{"compound": "Zr5O2", "space_group": "C2/c", "method": "r2SCAN meta-GGA", "absorptive part ε_2 of the interband dielectric function averaged from 800 to 2500 nm": 35}
{"compound": "Chevrel-phase BiMo6Se8", "method": "r2SCAN meta-GGA", "absorptive part ε_2 of the interband dielectric function averaged from 800 to 2500 nm": 16}
{"compound": "WMo2", "space_group": "Cmmm", "method": "r2SCAN meta-GGA", "absorptive part ε_2 of the interband dielectric function averaged from 800 to 2500 nm": 27}
{"compound": "V2Ru5P", "space_group": "Pbam", "method": "r2SCAN meta-GGA", "absorptive part ε_2 of the interband dielectric function averaged from 800 to 2500 nm": 45}
{"compound": "CaLaNi2As2", "space_group": "P-3m1", "method": "r2SCAN meta-GGA", "absorptive part ε_2 of the interband dielectric function averaged from 800 to 2500 nm": 20}
{"compound": "BaSrRhCu", "space_group": "R3m", "method": "r²SCAN+rVV10", "absorptive part ε_2 of the interband dielectric function averaged from 800 to 2500 nm": 29}
{"compound": "Ca3Rh2Sb3", "space_group": "Cmcm", "method": "r2SCAN meta-GGA", "absorptive part ε_2 of the interband dielectric function averaged from 800 to 2500 nm": 17}
{"compound": "Pd12AgBi3", "space_group": "P4/mmm", "method": "r2SCAN meta-GGA", "absorptive part ε_2 of the interband dielectric function averaged from 800 to 2500 nm": 54}
{"compound": "Sc3AgN", "space_group": "P4/mbm", "method": "r2SCAN meta-GGA", "absorptive part ε_2 of the interband dielectric function averaged from 800 to 2500 nm": 21}
{"compound": "Ti2WAu", "space_group": "P4/mmm", "method": "r2SCAN meta-GGA", "absorptive part ε_2 of the interband dielectric function averaged from 800 to 2500 nm": 29}
{"compound": "Ta3CS3", "space_group": "P21/m", "method": "r2SCAN meta-GGA", "absorptive part ε_2 of the interband dielectric function averaged from 800 to 2500 nm": 14}
{"compound": "LaRhAsN", "space_group": "P4/nmm", "method": "r2SCAN meta-GGA", "absorptive part ε_2 of the interband dielectric function averaged from 800 to 2500 nm": 12}